the gas-phase dissociation IrCl(CO)2⁻ → Ir(CO)2 + Cl⁻; ωB97M-V//ωB97X-D3(BJ) (remark: not checked against measurements); dissociation energy at 0 K 2.21 eV